Calculated properties

r2SCAN run on a-GaZnO (Ga:Zn = 5:1), O atom (bonded to 3 Ga at 1.85 to 1.95 Å), sample 3, generated by quenching, no defect introduced (remark: such values missed their lab check; a learned potential made the glass) finished: C_Q (e²qQ/h) of ¹⁷O = 4.94 MHz, η_Q = 0.35